Calculations on a Gd substitutional on Mg (Gd(Mg)) in ZnMgSe2 (space group P-4m2) (atomically ordered alloy) with DD-RSH-CAM (remark: a charge may not be stable; the carriers may be the host's own; a further charge may be stable; this method missed its lab check) yield a highest stable charge state of 1 e.
With r²SCAN ΔSCF on r²SCAN+rVV10 geometries, we obtain for a Cl atom (bonded to 2 Al) of intact adsorbed Al2Cl6 on bare (111)-oriented copper surface (coverage = 1.14/nm2) (remark: not checked against measurements; partly dissociated, with a bond stretched by over 18%; at best metastable, as a reacted form is lower) a work-function-corrected Cl 2p3/2 binding energy shift vs. Cl with 2 bonded Al neighbours in Al2Cl6 vapour (Φ of the adsorbate-free surface added) of -2.58 eV, a Cl 2p3/2 binding-energy shift excluding final-state relaxation, with the pre-adsorption surface work function added (reference: Cl bonded to 2 Al in gas-phase Al2Cl6) of -0.70 eV and a final-state (FS) term of the Cl 2p3/2 CLS (ref. Cl bound to 2 Al in Al2Cl6 gas, adsorbate-free surface WF added) of -1.88 eV.
With HSE06 on r²SCAN geometries, we obtain for a Ga atom (bonded to 5 O at 1.89 to 2.08 Å) in amorphous oxide with a metal composition of In:Ga:Zn = 3:1:1 (defect-free quenched configuration #7) (remark: such values missed their lab check; a learned potential made the glass) a quadrupole interaction constant C_Q of the ⁷¹Ga nucleus of 9.1 MHz.
With harmonic transition-state theory on r²SCAN+rVV10//rev-vdW-DF2, we obtain for the reaction Al(N(CH3)2)(hfac)* → Al(N(CH3)2)* + hfac* on Al/Cu-terminated η2-CuAl(001) (axes b < c < a) (hfac: hexafluoroacetylacetonate) (remark: the same calculation in rev-vdW-DF2 missed its lab check on barriers; the barrier may be too low, as DFT didn't follow the whole path) a decadic logarithm of the forward rate coefficient in s⁻¹ at 200 °C of -6.1, a decadic logarithm of the forward rate coefficient in s⁻¹ at 300 °C of -2.7, a decadic logarithm of the forward rate coefficient in s⁻¹ at 400 °C of -0.2 and a log10 of the backward rate constant in site⁻¹ s⁻¹ at 300 °C and unit coverages of 6.0.